First-principles data

formula	symmetry	theory	result	measured
KTcO(PO4)	Pnma	r2SCAN meta-GGA	average volume per atom 13.2 Å^3/atom	-
orthorhombic PdS2	Pbca	r²SCAN+rVV10	density ρ 4.95 g cm⁻³; formation energy with respect to competing phases -30 meV atom⁻¹; cohesive energy Ec 3.88 eV/atom	density 4.71 g/cm³ (orthorhombic)